{"compound": "an O vacancy with added H near the interface of amorphous Al2O3 on amorphous InGaZnO4", "system": "2.5 Å into the amorphous InGaZnO4 from interface 2", "method": "r2SCAN meta-GGA", "remark": "one site in one model; one charge is only metastable; the glass itself may hold the carrier; the passivant doesn't stay bonded at the defect; includes a wider rearrangement of the stack; its depth differs with its charge; the same calculation in HSE06 missed its lab check", "Et − Ev (+3/+1), a-InGaZnO₄ [eV]": 1.87}
{"compound": "an O vacancy with added N near the interface of amorphous SiO2 on amorphous InGaZnO4", "system": "1.2 Å into the amorphous InGaZnO4 from interface 2", "method": "TASK", "remark": "one site in one model; the glass itself may hold the carrier; includes a wider rearrangement of the stack; the same calculation in HSE06 missed its lab check", "Et − Ev (+2/0), a-InGaZnO₄ [eV]": 0.03}
{"compound": "an O vacancy near the interface of amorphous HfO2 on amorphous InGaZnO4", "system": "5.2 Å into the amorphous InGaZnO4 from interface 2, at a site bonded to 1 Ga + 2 In", "method": "r2SCAN meta-GGA", "remark": "one site in one model; one charge is only metastable; includes a wider rearrangement of the stack; not converged with the cell's size; a lower structure may be missing; the same calculation in HSE06 missed its lab check", "Et − Ev (+2/+1), a-InGaZnO₄ [eV]": 2.61}